Simulation summary

Compound & Case & Theory & Remark & Result \\
\hline
α-cristobalite SiO2(101) with 4.9 single silanols per nm² & band of the O-H stretch of OH bonded to Hf (the 3rd highest in wavenumber of 3 such; one mode per cell) at the reacting site before the step Hf-O-H* + TiCl4 → Hf-O-TiCl3* + HCl (earlier: HfCl4 binds at O-H and loses Cl as HCl, then H2O replaces the grafted group's Cl with OH, releasing HCl (three times)), 1.6 nm² cell & GGA-PBEsol & - & mean internuclear distance r of the bonds taking part in the stretch 0.973 angstrom \\
amorphous Ga-Zn oxide (Ga:Zn = 5:1) & Ga atom (bonded to 4 O at 1.80 to 1.94 Å), defect-free, quenched sample 7 & r2SCAN with semicore states & such values missed their lab check; a learned potential made the glass & quadrupole interaction constant C_Q of the ⁷¹Ga nucleus 27.1 MHz \\
Ge & substitutional bismuth dopant neighboring a substitutional sulfur dopant, at the measured lattice, charge 0, spin 1/2, about Cs symmetry, nucleus: Ge with 3 Ge at 2.43 to 2.45 Å and 1 Bi at 2.72 Å, 6.18 Å from the atom with the most spin & HSE & this charge is never the stable one; sensitive to the k-mesh; rough, as it's sensitive to the k-mesh; the isotropic part lacks core polarization & smallest-magnitude principal value of the ⁷³Ge hyperfine tensor -25.5 MHz; intermediate-magnitude principal value of the ⁷³Ge hyperfine tensor -25.6 MHz; ⁷³Ge principal hyperfine coupling constant (largest in magnitude) -28.3 MHz \\
baddeleyite-type HfO$_2$ & hafnium-site niobium neighboring hafnium-site scandium, charge 0, atom: Sc with 7 O at 2.06 to 2.27 Å, part of the defect & HSE06 ΔSCF on r2SCAN geometries & such values missed their lab check, which had only other elements & Sc 2p BE shift referenced to the scandium-on-hafnium defect with charge -1 0.34 eV \\
amorphous Al$_2$O$_3$ bearing 7.2 OH groups per square nanometer & surface O atom (bonded to 2 Al; 4.9 Å below the adsorbate-free surface's top heavy atom) beside reacted Zr(NEtMe)4 (turned into C12H33N4Zr (with H from the slab, on O)), coverage 0.45 per nm² & r2SCAN ΔSCF on r2SCAN+rVV10 geometries & its lab check passed, but had no case like this; one small patch, and a learned potential made the glass; the surface is metastable, as it has a lower form; other products may be lower & O 1s BE (vs. E$_{vac}$ of the adsorbate-free surface, one-point calibration to experiment) 534.58 eV; O 1s CLS relative to the substrate component -1.45 eV; O 1s BE shift from the substrate line (initial-state part only) -1.33 eV; final-state contribution to the O 1s core-level shift relative to the substrate peak -0.12 eV \\
Si(110):H (1 H per top Si) & etch step (*Si)(*SiH)2Si(OCH3) + HCl(g) → (*Si)(*SiH)SiCl(OCH3) + *SiH2 (HCl breaking the Si-Si chain bond), 1.25 nm² cell & rev-vdW-DF2//r2SCAN+rVV10 & not checked against measurements & reactant adsorption energy (negative if bound) -0.23 eV; energy change on forming the product from the separated reactants 0.27 eV \\
4H-SiC & silicon antisite on the carbon site neighboring silicon-site vanadium, 4H polytype, charge +2, spin 1/2, on the hexagonal site of C and the hexagonal site of Si, about Cs symmetry, nucleus: V with 4 C at 2.14 to 2.39 Å and 6 Si at 2.17 to 2.64 Å, part of the defect and with the most spin & PBEsol on HSE06 geometries & not checked against measurements & eQV_zz/h (⁵¹V) -4.93 MHz \\
Ir(100) slab, initially bare, with S surface coverage of 0.9 atoms per square nanometre & reaction 1/2 S2(g) → S(surface), 1.18 nm² cell & rev-vdW-DF2//r2SCAN+rVV10 & r2SCAN+rVV10 missed its lab check & mean energy of reaction for building up this coverage from zero -3.54 eV \\